Computed values

PET-OMat-S (machine-learned potential) predicts that Zr2CoNiSi2 in C2/m (uniaxial [100] strain of -1.5%) has a volume of 15 Å³/atom.
PET-OMAD-S (machine-learned potential) predicts that Ta8Ru in I4/mmm ((100) plane strained biaxially by -3%) has a volume of 17 Å³/atom.
rMS-RPBEl predicts that La2W in I4/mmm has a volume of 30 Å³/atom.
hybrid DFT (HSE06) predicts that Ca2Al3Ga5 in Pm (remark: doubtful: it includes the strain energy of another functional's geometry) has a formation energy of -0.3 eV/atom.
hybrid DFT (HSE06) gives HgCdSeTe in P-4m2 a computed Eg of 0.5 eV.
hybrid DFT (HSE06) predicts that RbLiH2Br2Cl2 in C2 (+2.4% uniaxial strain along [010]) has a longest Li–X distance (X = first-shell neighbor) of 2.512 angstrom.
DFT (r2SCAN) predicts that Ni3Sn2Sb in Cmcm has a formation energy of -0.3 eV/atom.
DFT (r2SCAN) gives Hf2TiS2Se4 in P3m1 (remark: doubtful: the gap is so narrow that the bands may be crossed or inverted) a computed Eg (direct) of 0.347 eV.